Calculated properties

compound & space group & case & method & result & observed \\
\hline
RbGeSbBr$_6$ & P312 & uniaxial strain ∥ [0001]: +2%, transverse dimensions constant & r2SCAN+D3(BJ)-ATM & theoretical smallest direct gap 2.987 eV & - \\
Al$_2$GeS & I-42d & -1.5% equibiaxial strain in (110) & DFT (LDA) & theoretical smallest direct gap 1.262 eV & - \\
LiNbRhTl & F-43m & - & hybrid DFT (HSE06) & theoretical smallest direct gap 1.441 eV; hole mass (harmonic mean over directions) 0.343 m_e & - \\
LaLuV2O8 & I-4m2 & +0.5% biaxial strain in the (001) plane & hybrid DFT (HSE06) & theoretical smallest direct gap 4.647 eV; energy relative to the unstrained cell 0.459 meV/atom; mean in-plane stress, positive in tension 1.045 GPa & - \\
6H-SiC & P63mc & - & DD-RSH-CAM & theoretical smallest direct gap 4.413 eV & SiC (cubic, F-43m): smallest direct gap 6.0 eV (300 K) \\
SiSn & P63mc & -0.5% biaxial strain in the (0001) plane & hybrid DFT (HSE06) & theoretical smallest direct gap 1.015 eV; energy relative to the unstrained cell 0.667 meV/atom; mean in-plane stress, positive in tension -0.796 GPa & - \\
MgZnCd$_5$Te$_7$ & Cm & under 3 GPa pressure & hybrid DFT (HSE06) & theoretical smallest direct gap 2.003 eV & - \\
AlIn3NP3 & Cm & +2.4% shear strain between [100] and [010] & hybrid DFT (HSE06) & theoretical smallest direct gap 0.486 eV & - \\
Ca$_3$GeO$_5$ & P-43m & at the lattice parameters of Sr$_3$GeO$_5$ & r2SCAN+rVV10 & theoretical smallest direct gap 2.707 eV & - \\
Zn2HfO4 & Fd-3m & - & vdW-DF3-opt2 & theoretical smallest direct gap 2.556 eV & - \\
Cs$_2$RbAsF$_6$ & Fm-3m & - & hybrid DFT (HSE06) & theoretical smallest direct gap 5.843 eV & - \\
BeCu$_2$SiTe$_4$ & I-42m & - & mBEEF & theoretical smallest direct gap 0.622 eV & - \\
Al$_3$P$_2$Sb & P3m1 & -1.6% uniaxial deformation along [11-20] & r2SCAN0 & theoretical smallest direct gap 2.326 eV & - \\
ZnIn$_2$S$_2$Se$_2$ & P1 & under 4 GPa pressure & PBEsol+D3 & theoretical smallest direct gap 1.162 eV & - \\
K$_3$Cu$_3$P$_2$ & R-3m & under 1 GPa pressure & DD-PBE0 & theoretical smallest direct gap 2.174 eV & - \\
Ti$_4$Pt$_3$NiGe$_4$ & R3m & - & AM05 & theoretical smallest direct gap 1.206 eV & - \\